With r2SCAN with semicore states, we obtain for a Zn atom (bonded to 3 O at 1.84 to 2.00 Å) in low-density a-InGaZnO4 (ρ = 4.75 g/cm³) (quenched structure 8, no defects) (remark: such values missed their lab check; a learned potential made the glass) a quadrupole coupling C_Q of ⁶⁷Zn of 52.3 MHz.

With LAK on r2SCAN geometries, we obtain for a Zn atom (bonded to 4 O; 3.58 Å from the defect) at an O vacancy (charge 0; the missing O was bonded to 2 In and 2 Zn; nearest metals Zn at 1.7 Å, In at 1.8 Å, In at 2.5 Å, Zn at 2.6 Å and Zn at 3.5 Å) in amorphous In-Ga-Zn oxide (In:Ga:Zn = 1:1:2) (remark: such values missed their lab check; a learned potential made the glass; the sign means little, as η is near 1) a quadrupole coupling C_Q of ⁶⁷Zn of 20.6 MHz.

With r2SCAN with semicore states, we obtain for a Zn atom (bonded to 4 O at 1.90 to 2.01 Å) in amorphous In-Zn-O with In:Zn = 1:1 (quenched structure 4, no defects) (remark: such values missed their lab check; a learned potential made the glass) a quadrupole coupling C_Q of ⁶⁷Zn of 25.5 MHz.

Calculations on a Zn atom (bonded to 4 O at 1.95 to 2.04 Å) (the higher in coupling of 2 such) in amorphous In-Zn oxide (In:Zn = 1:3) (defect-free, quenched sample 1) with DFT-r2SCAN (remark: such values missed their lab check; a learned potential made the glass) yield a quadrupole coupling C_Q of ⁶⁷Zn of 45.5 MHz and a field-gradient asymmetry η of 0.33.